First-principles data

## cubic YPdP in F-43m
r2SCAN results
ΔE_f: -1.17 eV atom⁻¹

## orthorhombic CaRh2C2 in Fddd
r²SCAN+SOC results
ΔE_f: -0.03 eV atom⁻¹

## tetragonal SrMg2Lu in P4/mmm
HSE06 results
remark: doubtful: it includes the strain energy of another functional's geometry
ΔE_f: -0.03 eV atom⁻¹

## Sr2ThLi2Se5 in C2/m
PBEsol results
ΔE_f: -1.72 eV atom⁻¹

## trigonal GaB3N3As in P3m1
RPA@r²SCAN results
ΔE_f: -0.19 eV atom⁻¹

## orthorhombic Hf2TiV6Mn3 in Immm
PET-OMat-S (machine-learned potential) results
ΔE_f: -0.10 eV atom⁻¹

## hexagonal YPt6B2 in P6/mmm
vdW-DF-cx results
remark: doubtful: it includes the strain energy of another functional's geometry
ΔE_f: -0.63 eV atom⁻¹

## Li2InAlSe3S in Cm
r²SCAN+D3(BJ)-ATM results
ΔE_f: -1.20 eV atom⁻¹